Computed values

| Crystal | Symmetry | Case | Functional | Remark | Result |
|---|---|---|---|---|---|
| lone Sn atom on a substrate-free pristine GaSe single layer | - | - | r2SCAN+rVV10 | this method missed its lab check | binding energy at the global-minimum site with respect to the free atom, positive if bound 0.84 eV; relative energy of the deepest site (zero: Sn atom in its bulk) 2.55 eV |
| one Pt atom on free-standing monolayer 1H-MoS2 with two neighbouring empty S columns | - | - | r2SCAN+rVV10 | this method missed its lab check | binding energy at the global-minimum site with respect to the free atom, positive if bound 5.64 eV; ETS (through-sheet penetration, free atom = 0) -4.19 eV; relative energy of the deepest site (zero: Pt atom in its bulk) 0.47 eV; transition-state energy for passing through the sheet, relative to bulk Pt 1.92 eV; energy at the most stable site relative to an adatom on the pristine sheet -2.52 eV; energy change from an adatom on the pristine sheet to the transition state for crossing the sheet -1.07 eV |
| cubic Cu | Fm-3m | Si_Cu-B_i pair, 108-site supercell, 1.97 Å apart, sharing no host neighbours, B beside 5 Cu | DFT-r2SCAN | not checked against measurements; the lone B has another site of nearly the same energy | binding energy (positive for attraction) -0.121 eV |
| one Ag atom on free-standing monolayer 1H-MoS2 with one S vacancy in the upper face, at 6% biaxial tension | - | - | RPBE on r2SCAN+rVV10 geometries | the same calculation in r2SCAN+rVV10 missed its lab check | binding energy at the global-minimum site with respect to the free atom, positive if bound 2.28 eV; ETS (through-sheet penetration, free atom = 0) 0.88 eV; energy at the most stable site relative to an adatom on the pristine sheet -1.93 eV; energy change from an adatom on the pristine sheet to the transition state for crossing the sheet 1.23 eV |
| one In atom on free-standing pristine hexagonal bilayer SiO2 | - | - | RPBE on r2SCAN+rVV10 geometries | the same calculation in r2SCAN+rVV10 missed its lab check | binding energy at the global-minimum site with respect to the free atom, positive if bound -0.16 eV; ETS (through-sheet penetration, free atom = 0) 2.41 eV |
| one Zr atom on free-standing pristine monolayer 1H-TaS2 | - | - | r2SCAN+rVV10 on rev-vdW-DF2 geometries | this method missed its lab check; noisy, as this method makes the sheet falsely magnetic | binding energy at the global-minimum site with respect to the free atom, positive if bound 6.79 eV; ETS (through-sheet penetration, free atom = 0) -2.59 eV |
| single Ru atom on freestanding monolayer h-BN with a single B vacancy whose 3 rim atoms are exchanged for O | - | - | r2SCAN+rVV10 | this method missed its lab check | binding energy at the global-minimum site with respect to the free atom, positive if bound 0.70 eV; ETS (through-sheet penetration, free atom = 0) 1.63 eV; relative energy of the deepest site (zero: Ru atom in its bulk) 5.97 eV; transition-state energy for passing through the sheet, relative to bulk Ru 8.31 eV; energy at the most stable site relative to an adatom on the pristine sheet 0.18 eV; energy change from an adatom on the pristine sheet to the transition state for crossing the sheet 2.52 eV |
| single Ru atom on freestanding monolayer 1H-WSe2 with one W and its six coordinating Se atoms removed | - | - | HSE06+rVV10 on r2SCAN+rVV10 geometries | the same calculation in r2SCAN+rVV10 missed its lab check; the empty opening is metastable | binding energy at the global-minimum site with respect to the free atom, positive if bound 6.40 eV; energy at the most stable site relative to an adatom on the pristine sheet -4.46 eV |
| single Ni atom on free-standing ML 1T-SnS2 with a top-bottom S vacancy pair at the shortest possible separation | - | - | HSE06+rVV10 on r2SCAN+rVV10 geometries | the same calculation in r2SCAN+rVV10 missed its lab check | binding energy at the global-minimum site with respect to the free atom, positive if bound 4.12 eV; ETS (through-sheet penetration, free atom = 0) -2.49 eV; energy at the most stable site relative to an adatom on the pristine sheet -0.79 eV; energy change from an adatom on the pristine sheet to the transition state for crossing the sheet 0.85 eV |
| one Mo atom on a free-standing trigonal-prismatic (1H) WSe2 monolayer missing one Se atom from its upper face | - | - | r2SCAN+rVV10 | this method missed its lab check | binding energy at the global-minimum site with respect to the free atom, positive if bound 3.66 eV; relative energy of the deepest site (zero: Mo atom in its bulk) 2.33 eV; energy at the most stable site relative to an adatom on the pristine sheet -2.93 eV |
| one Ti atom on free-standing monolayer 1H-MoS2 with one S vacancy in the upper face, at 6% biaxial tension | - | - | r2SCAN+rVV10 | this method missed its lab check | binding energy at the global-minimum site with respect to the free atom, positive if bound 5.45 eV; ETS (through-sheet penetration, free atom = 0) -4.52 eV; relative energy of the deepest site (zero: Ti atom in its bulk) -0.57 eV; transition-state energy for passing through the sheet, relative to bulk Ti 0.36 eV; energy at the most stable site relative to an adatom on the pristine sheet -2.02 eV; energy change from an adatom on the pristine sheet to the transition state for crossing the sheet -1.08 eV |
| free-standing monolayer 1H-MoS2 with one Re_Mo substitutional defect and one adsorbed Cu atom | - | - | HSE06+rVV10 on r2SCAN+rVV10 geometries | the same calculation in r2SCAN+rVV10 missed its lab check | binding energy at the global-minimum site with respect to the free atom, positive if bound 1.55 eV; ETS (through-sheet penetration, free atom = 0) 1.87 eV; energy at the most stable site relative to an adatom on the pristine sheet -0.17 eV; energy change from an adatom on the pristine sheet to the transition state for crossing the sheet 3.24 eV |